Simulation summary

crystal & space group & theory & result \\
\hline
RbGdCl4 & P-1, triclinic & HSE06 & calculated Eg (direct) 5.86 eV \\
ScTi4S8 & R-3m, rhombohedral & r²SCAN & G 49.3 GPa; Young's modulus (Y) 120 GPa; transverse contraction ratio 0.21; crystallographic density Dx 3.32 g/cm³; hydrostatic bulk modulus 67.8 GPa; Ranganathan–Ostoja-Starzewski anisotropy index 0.52 \\